{"formula": "O interstitial near the interface of SiO2 on both c-plane faces of 4H-SiC (model no. 3)", "case": "5.6 Å into the 4H-SiC from interface 1, the Si face, (0001), of 4H-SiC against SiO2, bonded to 1 C + 2 Si at charge +2, bonded to 4 Si at charge -2", "xc": "r2SCAN meta-GGA", "remark": "one site in one model; one charge is only metastable; its depth differs with its charge; the same calculation in HSE06 missed its lab check", "thermodynamic charge-state transition energy (+2/+1) measured from the valence band top of 4H-SiC [eV]": -0.49}